[HSEsol] Rb2MgCl2Br2(100) surface (I4/mmm), t_film = 7.5 Å: calculated E_gap = 4.68 eV
[HSE06+D3] CaZnAsCl (R-3m), free-standing 2D crystal, layer number N = 1: calculated E_gap = 1.83 eV
[DFT (r2SCAN)] Sr2In3GaO8 (R-3m): calculated E_gap = 2.30 eV
[hybrid DFT (HSE06)] ReCr2O6(100) surface (P42/mnm), t_film = 9.0 Å: calculated E_gap = 0.76 eV
[DFT (PBEsol)] LaYCrN4(100) surface (P21/m), t_film = 10.5 Å: calculated E_gap = 1.19 eV
[hybrid DFT (HSE06)] Sn3Si2 (R3m): calculated E_gap = 0.15 eV
[r²SCAN+SOC] Fe2CoNi3 (P-3m1): calculated E_gap = 0.00 eV
[hybrid DFT (HSE06)] MgHg2S3 (Imm2), (010) surface, 6.1 Å film: calculated E_gap = 2.49 eV